Computed values

| Crystal | Case | Functional | Remark | Result |
|---|---|---|---|---|
| freestanding ZrO₂ membrane with (011) faces and 8 cation layers, derived from the centrosymmetric Pbcn polymorph | Miller indices referred to a 5.0 × 5.6 × 5.2 Å cell, 3 H₂O adsorbed per 38 Å² surface cell on each side | PBEsol on r2SCAN+rVV10 geometries | the same calculation in r2SCAN+rVV10 missed its lab check; the Pbcn crystal isn't quite a minimum; rough, as the bare film leaves this phase | reaction energy per H₂O taken up by the bare film (negative if exothermic) -1.288 eV |
| a free-standing (001) film of 6 cation layers cut from polar orthorhombic (Pca21) HfO2 | polar axis c, 1×2 cell, with 1 × (F⁻ added on the positive face and O replaced by F on the negative face) per 52 Å² cell | r2SCAN+rVV10 | not checked against measurements; includes the effect of the field from its faces' net charge; rough, as the bare film leaves this phase | energy change relative to the clean slab per surface charge pair added, with HF uptake and H₂O release (negative if favourable) -0.292 eV |